Calculated properties

When vanadium on a lattice site in Ge (at the measured lattice, charge -1, spin 1, about Td symmetry, nucleus: Ge with 4 Ge at 2.44 to 2.45 Å, 4.02 Å from the atom with the most spin, mean of 12 alike) is calculated with HSE06 hybrid DFT (remark: the isotropic part lacks core polarization), the smallest-magnitude principal value of the ⁷³Ge hyperfine tensor is -2.48 MHz, the intermediate-magnitude principal value of the ⁷³Ge hyperfine tensor is -2.52 MHz and the principal component of A(⁷³Ge) with the largest absolute value is -2.69 MHz. We ran HSE06 hybrid DFT on Ga on Ge's site next to Ga on Ge's site in rutile GeO2 (P42/mnm) (charge 0, spin 1, about Cs symmetry, nucleus: Ge with 6 O at 1.82 to 1.93 Å, 1.93 Å from the atom with the most spin) (remark: the isotropic part lacks core polarization) and found that its smallest-magnitude principal value of the ⁷³Ge hyperfine tensor is 4.46 MHz, its intermediate-magnitude principal value of the ⁷³Ge hyperfine tensor is 4.69 MHz and its principal component of A(⁷³Ge) with the largest absolute value is 5.01 MHz. When Mn incorporated on the Si sublattice in zinc blende SiGe (an ordered alloy, charge +1, spin 1, about Td symmetry, nucleus: Ge with 3 Si at 2.39 Å and 1 Mn at 2.51 Å, 2.51 Å from the atom with the most spin, mean of 4 alike) is calculated with HSE06 hybrid DFT (remark: may be spin-contaminated; the isotropic part lacks core polarization), the smallest-magnitude principal value of the ⁷³Ge hyperfine tensor is 11.4 MHz, the intermediate-magnitude principal value of the ⁷³Ge hyperfine tensor is 11.4 MHz and the principal component of A(⁷³Ge) with the largest absolute value is 30.9 MHz.